Crystal & Space group & Method & Calculated band gap [eV] & experimental value \\
\hline
cubic TiGe & F$\bar{4}$3m, No. 216 & PW91 & 0.20 & - \\
beta-silicon carbide & - & SCAN & 1.71 & band gap 2.36 eV (3C, 298 K) \\
tetragonal SiO$_{2}$ (silica) & I4$_{1}$/amd, No. 141 & LDA & 6.49 & SiO2 (phase not stated): band gap 9.0 eV (300 K) \\
orthorhombic CsAuCuCl$_{3}$ & Ama2, No. 40 & HSE06+D3(BJ)-ATM & 2.40 & - \\